Within SCAN+rVV10, Cs₂CuAgPo₂ (space group P4̄m2) (remark: doubtful: it includes the strain energy of another functional's geometry) is found to have an enthalpy of mixing ΔH_mix from the P4/nmm end members CsAgPo and CsCuPo of 19.70 meV per atom.